{"formula": "Zr-Cd compound ZrCd", "sg": "P4/nmm, #129", "case": "neutral Cd-on-Zr antisite (Cd_Zr), 36-atom cell", "xc": "LDA", "mean density of states in a window of roughly ±0.4 eV centred on E_F [states/eV per atom]": 0.739}
{"formula": "strontium lead aluminum oxide (SrPbAl2O6)", "sg": "Fm-3m, #225", "xc": "WC", "mean density of states in a window of roughly ±0.4 eV centred on E_F [states/eV per atom]": 0.613}
{"formula": "Ti-Co-Sn compound TiCoSn", "sg": "Pnma, #62", "case": "Cd substitutional on Sn (Cd_Sn), 1 in 8", "xc": "HISS", "remark": "doubtful: the average over energy may be far from the value at the Fermi level itself, and can even change the other way", "mean density of states in a window of roughly ±0.4 eV centred on E_F [states/eV per atom]": 0.355}
{"formula": "TiB2", "sg": "P-3m1", "case": "Zr substituting for Ti, 1 in 18", "xc": "GGA-PBEsol", "mean density of states in a window of roughly ±0.4 eV centred on E_F [states/eV per atom]": 0.134}